At the PBEsol ΔSCF on r2SCAN geometries level, Sc on Zr's site next to interstitial H in monoclinic ZrO2 in P21/c (charge 0, atom: Sc with 7 O at 2.10 to 2.21 Å and 1 H at 2.24 Å, part of the defect) (remark: such values missed their lab check, which had only other elements) shows a core-level Sc 2p binding-energy shift (relative to Sc on Zr's site at charge -1) of 0.26 eV.